Calculations on CdSb4Te7 (P-3m1) (on the lattice of MgSb4Te7) with HSE06 yield a calculated VBM–CBM gap of 0.44 eV.